formula  symmetry  functional  result
PbNpBr6  R-3  r2SCAN+rVV10  in-plane electron effective mass m*_ab 4.6 m0; m_e* along c 3.6 m0
CrMnNi2  I4/mmm  r²SCAN  maximum spin moment within an atomic sphere 3.47 μ_B
Na2NiH5  P4/mmm  r²SCAN  V_zz(Na) 1.69 ×10²¹ V/m²; asymmetry parameter of the electric field gradient at Na 0.37; absolute value of eQV_zz/h at the sodium nucleus 4.25 MHz; maximum sodium nuclear quadrupole resonance (NQR) frequency 2.18 MHz
Ca3FeAlSi3O12  Ia-3  r2SCAN+U  E_hull 3 meV atom⁻¹; mass density 3.72 g/cm³
Na3CeV2Se6  C2/m  r²SCAN  mean atoms-in-molecules (AIM) basin volume for Na 9.5 Å3; mean atoms-in-molecules (AIM) basin volume for Ce 19.4 Å3; mean atoms-in-molecules (AIM) basin volume for V 11.5 Å3; mean atoms-in-molecules (AIM) basin volume for Se 33.9 Å3
K3Na3VI8  R-3m  r2SCAN+U+rVV10  E_hull 30 meV atom⁻¹; mass density 3.59 g/cm³; E_form (SOC) -1.375 eV/atom
Rb2LiRuCl6  P-3m1  r2SCAN+rVV10 shifted to the HSE06 gap  index of refraction at 589 nm for light polarized perpendicular to the c-axis 1.97; RI at 589 nm (along c) 1.88
La2MnSi2  C2/m  r²SCAN  resistivity–mean free path product along the worst axis 721 ×10⁻¹⁶ Ω m²